r2SCAN meta-GGA predicts that the neutral V_Sr defect (9-fold site) in orthorhombic strontium indium oxide Sr3InO (space group Pmma) (supercell of 30 atoms) has an average outward breathing displacement of the defect's nearest neighbours of 0.643 Å and a largest displacement of a host atom of 0.644 Å.
HSE06 hybrid DFT predicts that the neutral V_S defect (site 5 of 6) in monoclinic Ag2In2SiS6 (space group Cc) (supercell of 44 atoms) has an average outward breathing displacement of the defect's nearest neighbours of 0.152 Å and a largest displacement of a host atom of 0.770 Å.
r2SCAN meta-GGA gives the neutral V_Zn defect (site 2 of 4) in triclinic intermetallic Zn7Ga3 (space group P-1) (supercell of 30 atoms) an average outward breathing displacement of the defect's nearest neighbours of -0.099 Å and a largest displacement of a host atom of 0.239 Å.
r2SCAN meta-GGA gives the neutral Pt_Ni defect (next to 4 Fe, 3 Mn, 4 Ni and 1 Pt) in monoclinic intermetallic MnFe2Pt2Ni5 (space group C2/m) (supercell of 30 atoms) an average outward breathing displacement of the defect's nearest neighbours of 0.046 Å and a largest displacement of a host atom of 0.082 Å.
r2SCAN meta-GGA gives the neutral V_Bi defect (site 2 of 3) in monoclinic scandium bismuth selenide Sc3Bi2Se (space group C2/m) (supercell of 36 atoms) an average outward breathing displacement of the defect's nearest neighbours of -0.022 Å and a largest displacement of a host atom of 0.059 Å.
r2SCAN meta-GGA predicts that a neutral Si vacancy (6-fold site) in Hf2ZrNi4Si4 (space group C2/m) (33-atom cell) has an average outward breathing displacement of the defect's nearest neighbours of -0.005 Å and a largest displacement of a host atom of 0.259 Å.
r2SCAN meta-GGA gives the neutral V_C defect (site 4 of 5) in rhombohedral NbSi4C5 (space group R3m) (supercell of 40 atoms) an average outward breathing displacement of the defect's nearest neighbours of -0.004 Å and a largest displacement of a host atom of 0.244 Å.
r2SCAN meta-GGA predicts that the neutral V_Ca defect (site 2 of 2) in tetragonal intermetallic SrCa2YPt (space group P4/mmm) (supercell of 30 atoms) has an average outward breathing displacement of the defect's nearest neighbours of -0.331 Å and a largest displacement of a host atom of 1.870 Å.